According to DD-r2SCAN, hafnium-site vanadium in baddeleyite-type HfO2 (N↑ − N↓ equivalent to 0 μB at q = +1 and 1 μB at q = 0) has a mass-weighted lattice relaxation ΔQ between the +1 and 0 charge states of 3.30 amu^½ Å and a maximum ionic displacement between the +1 and 0 charge states of 0.30 angstrom.